* Hf<sub>2</sub>InN (P6<sub>3</sub>/mmc, no. 194), neutral vacant N site (Va<sub>N</sub>): r2SCAN change of the net moment by a vacancy 0.00 μB
* LaScSe3 (Pnma): HSEsol calculated least direct gap 0.50 eV, calculated band gap with spin-orbit coupling 0.44 eV, density 5.90 g/cm³, energy above competing phases 16 meV/atom
* BaNb<sub>2</sub>O<sub>6</sub> (Pmma, no. 51), (301) surface: r2SCAN (remark: may be polar) surface energy 0.95 J/m2
* Y<sub>2</sub>Ru<sub>2</sub>Al (Immm, no. 71): r2SCAN volume 20.0 Å³/atom